We ran DFT (r2SCAN) on Mo6HfTl8O24(110) (space group #12) and found that its surface energy σ is 0.19 J/m2. We ran r2SCAN+rVV10 on Cs3BAs2(110) (space group #15) and found that its surface energy σ is 0.27 J/m2. We ran r2SCAN+rVV10 on Ir4BaSb12(310) (space group #204) and found that its surface energy σ is 0.97 J/m2. When Sn4PdTe4(110) (space group #215) is calculated with r2SCAN+rVV10, the surface energy σ is 0.34 J/m2. We ran DFT (r2SCAN) on BeSi2B2(10-10) (space group #186) and found that its surface energy σ is 1.87 J/m2. When the (111) surface of CaPt12Zn3 (space group Im-3m) is calculated with DFT (r2SCAN), the surface energy σ is 1.47 J/m2. When the (011) surface of IrPd2BiSbTe (space group Pnma) is calculated with DFT (PBEsol), the surface energy σ is 0.87 J/m2. When Al13Li12O26(02-21) (space group #148) is calculated with DFT (r2SCAN), the surface energy σ is 1.58 J/m2. When wolframite-type nickel tungstate(120) is calculated with r2SCAN+U, the surface energy σ is 1.03 J/m2. We ran DFT (r2SCAN) on Al3Cu2Y(30-31) (space group #191) and found that its surface energy σ is 1.47 J/m2. When Sn3CoMn2(110) (space group #65) is calculated with DFT (r2SCAN), the surface energy σ is 0.89 J/m2. We ran DFT (r2SCAN) on TiHf8ScN12(010) (space group #2) and found that its surface energy σ is 2.02 J/m2. We ran r2SCAN+U+rVV10 on Ga3CuO5(0001) (space group #187) (remark: may be polar) and found that its surface energy σ is 1.98 J/m2. When the (110) surface of marcasite-type RuSb2 (space group Pnnm) is calculated with DFT (r2SCAN), the surface energy σ is 1.29 J/m2. When InAs3O9(0001) (space group #166) is calculated with r2SCAN+rVV10, the surface energy σ is 1.18 J/m2. When the (001) surface of Zr2ZnN (space group C2/m) is calculated with DFT (LDA), the surface energy σ is 1.69 J/m2.